[r2SCAN] oxygen vacancy complexed with NH in the vicinity of the SiO2/InGaZnO4 interface (both amorphous, model 2), 2.3 Å into the amorphous InGaZnO4 from interface 1 (remark: one site in one model; the glass itself may hold the carrier; the passivant doesn't stay bonded at the defect; the defect moves or rebonds away from this site; includes a wider rearrangement of the stack; an unsure charge correction; the same calculation in HSE06 missed its lab check): Et − Ev (+6/+5), a-InGaZnO4 = 0.25 eV, Et − Ev (+5/+2), a-InGaZnO4 = 0.66 eV, Et − Ev (+5/0), a-InGaZnO4 = 0.66 eV